Simulation summary

GGA-PBEsol gives Ca impurity at the Sigma 3 (112) symmetric tilt boundary about [1$\bar{1}$0] in bcc Mo (areal solute density 1/0.73 nm⁻²) (remark: the same calculation in r2SCAN missed its lab check) an E$_{seg}$ at the most favorable segregation site, relative to a substitutional site in bulk Mo (negative if bound) of -0.12 eV.